DFT results

Crystal	Space group	System	Functional	Remark	Result
RuTi	Pm$\bar{3}$m, No. 221	substitutional Al impurity at the Ti site	PBEsol on r²SCAN geometries	not checked against measurements	Al impurity formation energy, referenced to bulk Al and bulk Ti -0.38 eV
gas-phase DI process e⁻ + Ru(CO)(NH$_{3}$) → 2e⁻ + Ru(NH$_{3}$)⁺ + CO	-	-	B2GP-PLYP-D3(BJ)//ωB97X-D3(BJ)	not checked against measurements	0 K thermochemical threshold energy 8.65 eV
splitting of surface-bound SiCl$_{2}$N(C(CH$_{3}$)(NCH$_{3}$))(CH$_{3}$) into surface-bound SiClN(C(CH$_{3}$)(NCH$_{3}$))(CH$_{3}$) and one chlorine adatom on the NiSi(111) face terminated by both nickel and silicon	-	-	r²SCAN+rVV10//rev-vdW-DF2	the same calculation in rev-vdW-DF2 missed its lab check	energy barrier for the surface reaction from the adsorbed initial state 0.60 eV
gaseous WSF3	-	name: trifluorosulfidotungsten	ωB97M-V without VV10//ωB97X-D3(BJ)	not checked against measurements	rotationally averaged electronic polarisability in the static limit 9.04 Å3
[MoO$_{2}$(C$_{6}$H$_{4}$O$_{2}$)(OH)(H$_{2}$O)]⁻ in aqueous solution	-	distorted octahedral, singlet, ligand bound by 2 phenolic O; ligand, in any protonation state: catecholate	B3LYP-D4/C-PCM with no outer waters	-	shortest bond length from Mo to the ligand's phenolic O 1.995 Å; longest bond length from Mo to the ligand's phenolic O 2.102 Å; shortest bond length from Mo to oxo 1.718 Å; longest bond length from Mo to oxo 1.725 Å; length of the Mo–O(H) bond 1.930 Å; Mo–O(water) bond distance 2.588 Å
OTi$_{3}$	P312, No. 149	structure optimized with r2SCAN	r2SCAN	-	Sharvin conductance per unit area through the (0001) plane 0.247 ×10¹⁵ S/m²; Sharvin conductance per unit area through the (10$\bar{1}$0) plane 0.173 ×10¹⁵ S/m²; Sharvin conductance per unit area through the (11$\bar{2}$0) plane 0.177 ×10¹⁵ S/m²; Sharvin conductance per unit area through the (10$\bar{1}$1) plane 0.191 ×10¹⁵ S/m²
dissociation of adsorbed SiF$_{2}$I into SiFI* and F* on Si-terminated Mo$_{3}$Si(110)	-	-	harmonic transition-state theory on RPBE//rev-vdW-DF2	-	log10 of the forward rate constant in s⁻¹ at 200 °C 3.9; log10 of the forward rate constant in s⁻¹ at 300 °C 5.5; log10 of the forward rate constant in s⁻¹ at 400 °C 6.5; 300 °C reverse rate constant per site at unit coverages, log10(k/s⁻¹) 8.6
(O$_{2}$)_i in amorphous In–Ga–Zn–O (In:Ga:Zn = 10:1:1)	-	adjacent to a void, where the 0 charge state is a spin-triplet O$_{2}$ molecule with one O coordinated to Zn at 2.49 Å and the other to no cation	HSE06	a learned potential made the glass; not checked against measurements, and a related check on crystals missed; one site in one model; includes a lasting rearrangement of the glass	charge-state transition level (0/−2) under the CBM 0.53 eV; charge-state transition level (0/−1) under the CBM 0.19 eV; charge-state transition level (−1/−2) under the CBM 0.87 eV
2H-molybdenum disulfide	P6$_{3}$/mmc, No. 194	substitutional N impurity at the S site paired with a substitutional Ta impurity at the Mo site, 2H structure with measured lattice constants, Cs-symmetric defect in charge state 0	RPBE	-	mean separation of the defect's nitrogen atom from 2 neighbouring molybdenum atoms 2.006 Å
a-In–Ga–Zn–O with cation ratio In:Ga:Zn = 2:3:1	-	In atom (bonded to 5 O; 2.50 Å from the defect) at interstitial H (charge -1; as a hydroxyl; nearest metals Zn at 2.4 Å, In at 2.5 Å, In at 2.5 Å, In at 2.6 Å and In at 2.9 Å)	r2SCAN	such values missed their lab check, which had only other elements; a learned potential made the glass; metals trap two of the electrons, and in HSE06 such forms are almost never as stable as charge +1; includes a lasting rearrangement of the glass	¹¹⁵In C_Q 118 MHz; EFG tensor asymmetry 0.30
a-In–Ga–Zn–O with cation ratio In:Ga:Zn = 3:1:2	-	Zn atom (bonded to 5 O; 3.27 Å from the defect) at interstitial H (charge -1; as a hydroxyl; nearest metals Zn at 2.3 Å, Zn at 2.5 Å, In at 2.8 Å, In at 2.8 Å and Zn at 2.9 Å)	r2SCAN	not checked against measurements; a learned potential made the glass; it may ionize in a larger cell; metals trap two of the electrons, and in HSE06 such forms are almost never as stable as charge +1; without the cell's charged background, about 0.2 eV higher per unit of positive charge; with the core hole its sign may differ	Zn 1s binding energy shift without final-state effects, relative to the Zn average in the defect-free film 0.21 eV; defect-induced initial-state shift in the Zn 1s binding energy of the same atom 0.14 eV
MoO$_{2}$Br$_{2}$ + AlH$_{3}$ → MoH(O)$_{2}$Br + AlH$_{2}$Br (gas-phase ligand exchange)	-	-	transition-state theory with Eckart tunneling on r²SCAN-D4//ωB97X-D3(BJ)	not checked against measurements; in ωB97M-V at 300 °C it's limited by collisions, so only an upper bound; overstated, as the saddle lies below the reactants	log10 of the high-pressure-limit rate constant (cm³ molecule⁻¹ s⁻¹) at 100 °C -9.4; log10 of the high-pressure-limit rate constant (cm³ molecule⁻¹ s⁻¹) at 200 °C -9.3; log10 of the high-pressure-limit rate constant (cm³ molecule⁻¹ s⁻¹) at 300 °C -9.3; log10 of the high-pressure-limit rate constant (cm³ molecule⁻¹ s⁻¹) at 400 °C -9.4
vapor-phase elimination of atomic Br from SiHBr$_{3}$ to give SiHBr$_{2}$	-	-	PBE0-D3(BJ)//ωB97X-D3(BJ)	not checked against measurements	bond cleavage energy at 0 K 3.80 eV
wurtzite AlN with Zn on 8.33% of the cation sites and Ti on 8.33% of the cation sites	-	(0001) film at 0% biaxial strain, one quasi-random Al40Zn4Ti4N48 cell	r²SCAN+rVV10	this method missed its lab check	kt² 8.2 %
gas-phase dissociative ionization e⁻ + CuCp(C2H4) → Cu(C2H4)⁺ + Cp + 2 e⁻	-	-	B2GP-PLYP-D3(BJ)//ωB97X-D3(BJ)	not checked against measurements	0 K thermochemical threshold energy 9.90 eV
amorphous SiO$_{2}$ layer between (001)-oriented TaN electrodes with an additional 4.0 oxygen atoms per square nanometre	-	O atom (bonded to 2 Si at 1.59 to 1.61 Å with an angle of 144°; 4.7 Å into the amorphous SiO2 from the electrode's outer plane) in a stack	r²SCAN ΔSCF	atoms' shifts narrowly missed their lab check; one small model of the interface; the shift's zero is unsure by a few tenths of an eV	ΔE$_{B}$(O 1s) relative to the a-SiO$_{2}$ average taken 3–5.5 Å from the metal electrode -0.12 eV
the aqueous cleavage of the Al-O bond of [Al(OH)3-OSi(OH)3]⁻ (a cluster model of a silicate of Al) by H2O2 (keeping its O-O bond)	-	3 further explicit waters, etchant at 1 mol/L, a path on which the metal first binds the new group	ωB97M-V/C-PCM//B3LYP-D4	this method missed its lab check; the metal has fewer neighbors than in many solids, so may react far more easily than its film; the metal may hold too few waters; ωB97M-V's barriers on metals are below measured ones; forms with a further bridge, which can be much lower, were left out	ΔG‡ at 25 °C (maximum rise in G from the reactants or any prior minimum) 86.7 kJ/mol; log10 of the Eyring rate constant per bond (s⁻¹) at 25 °C and 1 M etchant -2.4
Mo(cyclo[CCHCHCHCHCH]) adsorbed on Mo/N-terminated β-Mo2N(001)	-	-	r²SCAN+rVV10//rev-vdW-DF2	the same calculation in rev-vdW-DF2 missed its lab check	formation energy w.r.t. Mo(s) + CH$_{4}$(g) + H$_{2}$(g) 7.36 eV
C in place of one Si atom in the top plane of the Si-terminated C49-TiSi2(021) surface	-	axes a < c < b	BEEF-vdW on rescaled rev-vdW-DF2 geometries	the same calculation in rev-vdW-DF2 missed its lab check on pure metals; the real surface would probably be partly covered by its own adatoms	formation energy of substitutional C at the Si site with respect to CH$_{4}$(g) − 2 H$_{2}$(g) and Si(s) 2.11 eV; energy change on moving the impurity to this site from an equivalent site 5.4 Å below the surface -0.91 eV
gas-phase reaction ZnCl2 + H2O → ZnCl(OH) + HCl	-	-	transition-state theory on ωB97M(2)//ωB97M-V	not checked against measurements; the saddle lies below the separated products; the barrier from the reactants' complex may be much higher	log10 of the pseudo-first-order rate constant in s⁻¹ at 100 Pa of co-reactant and 200 °C -2.1; log10 of the pseudo-first-order rate constant in s⁻¹ at 100 Pa of co-reactant and 300 °C -1.0; log10 of the pseudo-first-order rate constant in s⁻¹ at 100 Pa of co-reactant and 400 °C -0.2
gaseous ScCl2(NCO)⁺	-	doublet, cation of: dichloro(isocyanato)scandium	ωB97X-D3(BJ)	-	center-to-ligand Sc-Cl separation 2.209 Å; distance between Sc and N 2.197 Å; Cl–Sc–Cl valence angle 122 degrees; smallest angle subtended at scandium by its chlorine and nitrogen neighbours 105 degrees; largest Cl–Sc–N bond angle 107 degrees
atomic B on the Si-terminated CoSi2(111) surface	-	2.0 B atoms/nm², most stable site	r²SCAN+rVV10 on rescaled rev-vdW-DF2 geometries	the same calculation in rev-vdW-DF2 missed its lab check on pure metals; the thin clean slab is slightly more stable with its upper planes slid	ΔE_B = E(B*) + (3/2) E(H$_{2}$, gas) − E(*) − E(BH$_{3}$, gas) -0.22 eV
intermediate state in In-N bond cleavage by HF(aq) in InN modeled as the cluster InCl$_{2}$(H$_{2}$O)-NH$_{2}$	-	3 further explicit waters, etchant at 1 mol/L, a path on which the metal first binds the new group; at this point: with the bond whole and a new group other than water on the metal	B3LYP-D4/C-PCM	-	In–N(leaving group) distance 2.260 Å; new In–F bond length 2.099 Å; entering group–reaction centre–leaving group bond angle 167 degrees
gaseous Nb(NEtMe)5	-	-	PBE0-D3(BJ)	-	shortest center-to-ligand Nb-N distance 1.980 Å; r$_{max}$(Nb–N), central atom to ligand 2.043 Å; IAO charge on the central Nb 1.48 e; q$_{Bader}$(Nb), central atom 2.51 e